Simulation summary

crystal	symmetry	system	functional	remark	result
a free-standing (001) film of 6 cation layers cut from monoclinic (P21/c) HfO2	-	with 2 HF taken up on each face per 26 Å² cell	r²SCAN+rVV10	not checked against measurements; sensitive to the arrangement of H	separation of cation layers 1 and 2 (layer 1 at the face with the higher vacuum level) 2.610 Å; separation of cation layers 2 and 3 (layer 1 at the face with the higher vacuum level) 2.593 Å; separation of cation layers 3 and 4 (layer 1 at the face with the higher vacuum level) 2.591 Å; separation of cation layers 4 and 5 (layer 1 at the face with the higher vacuum level) 2.585 Å; separation of cation layers 5 and 6 (layer 1 at the face with the higher vacuum level) 2.615 Å
C at the Σ9 (114)[1$\bar{1}$0] symmetric tilt boundary in body-centred cubic W	-	interstitially segregated, 4.69 solute atoms per square nanometre	r²SCAN + Landauer transport	this method missed its lab check on pure metals' clean boundaries; the functionals differ widely on the added resistance; may not be converged	segregation-induced change in GB specific resistance 0.28 fΩ m²; area-normalized resistance 1.60 fΩ m²; ⟨R⟩, average electron reflection probability 58.1 %; ballistic Landauer conductance per unit area 0.3632 ×10¹⁵ S/m²
amorphous 2:1:2 indium-gallium-zinc oxide	-	O atom (bonded to 1 In, 1 Ga and 1 Zn; 2.77 Å from the defect) at an O vacancy (charge 0; the missing O was bonded to 2 In, 1 Ga and 1 Zn; nearest metals Zn at 1.5 Å, In at 1.9 Å, Ga at 2.5 Å, In at 2.6 Å and Zn at 3.1 Å)	r²SCAN	such values missed their lab check; a learned potential made the glass	oxygen-17 quadrupolar coupling C_Q 4.96 MHz; electric-field-gradient (EFG) asymmetry η 0.20
one excess Ir atom in methyl-terminated silicate glass (SiCOH) having 2 methyl groups per 3 Si atoms	-	charge q = +1, E$_{F}$ − E$_{VBM}$ = E$_{g}$/2, mean of the per-cell minimum-energy sites	r²SCAN+rVV10 on r²SCAN geometries	not checked against measurements; the glass is a bond-switching model	formation energy in the Ir-rich limit (bulk Ir reference) 4.38 eV; solution energy with a gas-phase Ir atom as reference -3.19 eV
isolated system of one neutral scandium atom and one neutral mercury atom	-	lowest potential curve found, separated-atom asymptote set to zero	scalar-relativistic ωB97M-V	not checked against measurements	pair interaction energy at an interatomic distance of 0.7 Å 731.0 eV; pair interaction energy at an interatomic distance of 0.8 Å 434.4 eV; pair interaction energy at an interatomic distance of 0.9 Å 268.6 eV; pair interaction energy at an interatomic distance of 1 Å 171.8 eV; pair interaction energy at an interatomic distance of 1.1 Å 112.5 eV; pair interaction energy at an interatomic distance of 1.2 Å 74.95 eV
polar orthorhombic (Pca21) HfO2 with Si on 3.12% of the cation sites	-	stress-free, one quasi-random Hf31SiO64 cell, uniform polarization reversal with the polar and spacer layers swapping roles	PBEsol	not checked against measurements	E$_{reversed}$ − E$_{initial}$ (dopants fixed in place) 0.1 meV per formula unit; spontaneous polarization P$_{s}$ (half the switched charge along c) 49.4 μC/cm2
zinc-blende SiC (3C, F-43m) containing 4.5×10²⁰ Bi atoms/cm³ in place of 0.926% of the C atoms	-	periodic dopants in the neutral charge state, lattice vectors of the r2SCAN-relaxed undoped host, spin-orbit effects omitted	LAK on r²SCAN geometries	the same calculation in HSE06 missed its lab check; the mass is rough, as the band is strongly mixed	optical (conductivity) effective mass of electrons 0.333 m_e; ω$_{p}$ (unscreened) 1.36 eV
gaseous SiF3(SH)	-	name: trifluoro(sulfanyl)silane	ωB97M-V//ωB97X-D3(BJ)	-	S 3p character of the added electron's orbital in the dissociated anion 55 %; H 1s character of the added electron's orbital in the dissociated anion 37 %; excess-electron MO character beyond the occupied free-atom AO shells in the dissociated anion 5 %; RMS radius of the excess-electron orbital in the fragmented anion 1.9 Å
O(2×2)/Ru(0001) surface with hcp-site O at 1/4 ML coverage	-	Al atom (in CH3Al; bonded to C, and to O and 2 Ru of the surface) of reacted AlHMe2 (split into CH4Al (on O and Ru) and CH3 (on Ru)), adsorbed at a surface density of 0.99 × 10¹⁴ per cm²	RPBE ΔSCF on r²SCAN+rVV10 geometries	not checked against measurements; other products may be lower	core-level Al 2p3/2 binding-energy shift (relative to Al bonded to H and 2 C in gaseous AlHMe2, after adding the adsorbate-free surface's work function) -1.64 eV
4H-silicon carbide	P6$_{3}$mc, No. 186	W replacing Si, 4H, Si(k) site, neutral charge state, 2 unpaired electrons	PBEsol	from a small supercell, whose images affect the defect strongly	shortest W–C distance around W (×3) 2.01 Å; longitudinal force constant Φ$_{L}$(W–C) for the 3 C atoms nearest to W 15.3 eV/Å²; 4th shortest W–C interatomic distance 2.08 Å; k$_{stretch}$(W–C) for the 4th nearest C 10.9 eV/Å²
Pt(111), with a quarter layer of O in fcc hollows (2×2)	-	reaction RuCp2 → C10H9Ru* + H* (dissociative adsorption), A = 1.07 nm² per surface cell	r²SCAN+rVV10	its electronic state is in doubt; the saddle covers only a later part of the step	Bader charge of the reacting Pt atom at the transition state 0.21 e; Bader charge of the reacting O atom at the transition state -0.78 e; Bader charge of the reacting C atom at the transition state -0.12 e; Bader charge of the reacting H atom at the transition state 0.05 e
bare (0001) surface of α-Al$_{2}$O$_{3}$	-	ordered monolayer of the carboxylic acid C7H6O2 (R-COOH → RCOO* + H*, R = phenyl, H* on a surface anion), packing density 2.56 molecules/nm², 1 per supercell	rev-vdW-DF2	this kind of calculation missed its lab check; such tilts were far too large	angle between the chain axis and the surface normal 82 degrees